RbReO₃Cl in P2₁/m
functional: r²SCAN
remark: doubtful
average distance from the Re site to its 2 nearest neighbors: 1.718 Å